DFT results

When an unsupported 6-cation-layer (001) slab cleaved from ferroelectric o-ZrO₂ (Pca21) (polar axis c, 1×2 cell, with 2 × (OH⁻ added on the positive face and H⁺ added on the negative face), doped with 1 Y for Zr and 1 interstitial H per 53 Å² cell, dopants in the middle layers) is calculated with one-shot HSE06 on r²SCAN+rVV10 orbitals and geometries (remark: not checked against measurements), the solution energy (taking up bixbyite Y2O3 and H2O and giving off monoclinic ZrO2) is -0.090 eV per Y.
When an unsupported 6-cation-layer Hf₀.₅Zr₀.₅O₂ (1̄11) slab cleaved from the monoclinic P21/c phase (Hf and Zr in alternate planes, 2×1 cell, bare, doped with 2 Y for Hf and 1 O vacancy per 88 Å² cell, dopants in the outermost cation layer) is calculated with PBEsol on r²SCAN+rVV10 geometries (remark: not checked against measurements), the solution energy (taking up bixbyite Y2O3 and giving off monoclinic HfO2) is -0.398 eV per Y and the change on doping in the vacuum-level step (face near the dopants minus far face) is -0.51 eV.